Calculated properties

Q: What does r2SCAN+rVV10 on rev-vdW-DF2 geometries give for an ordered monolayer of the thiol C12H26S (R-SH → RS* + ½ H2, R = dodecyl) on adsorbate-free Cu(100) surface (grafting density 5.26 molecules/nm², 2 per simulation cell) (remark: not checked against measurements)?
A: The work function of the uncoated surface is 4.66 eV.